{"compound": "tetragonal Li3Cl2I", "space_group": "I4/mmm", "system": "(100)-oriented surface, d_slab = 11.6 Å", "method": "DFT-PBEsol", "electron affinity [eV]": 1.88}
{"compound": "HZO", "system": "(010) thin film, ~7 Å slab cut parallel to {100} of the tetragonal parent structure, with Se occupying the outermost O sites", "method": "DFT-PBEsol", "electron affinity [eV]": 4.30}
{"compound": "wurtzite aluminum phosphide", "system": "(10-10)-oriented surface, d_slab = 6.7 Å", "method": "DFT-PBE", "electron affinity [eV]": 3.90}
{"compound": "ilmenite-type cadmium titanate", "system": "(10-11)-oriented surface, d_slab = 4.3 Å", "method": "DFT-PBEsol", "electron affinity [eV]": 3.53}
{"compound": "scheelite-type zirconium germanate", "system": "(001)-oriented surface, d_slab = 5.3 Å", "method": "DFT-PBE", "electron affinity [eV]": 3.59}
{"compound": "Bi2Te3", "space_group": "R-3m", "system": "sheet, 2 layers", "method": "PBE+D3", "electron affinity [eV]": 4.31, "observed": "Bi2Te3 (R-3m): electron affinity 5.2 eV"}
{"compound": "trigonal Al2BAs3", "space_group": "P3m1", "system": "(11-20)-oriented surface, d_slab = 3.8 Å", "method": "DFT-PBE", "electron affinity [eV]": 3.89}
{"compound": "rhombohedral Cs2ClBr", "space_group": "R-3m", "system": "(10-10)-oriented surface, d_slab = 8.9 Å", "method": "DFT-PBE", "electron affinity [eV]": 1.95}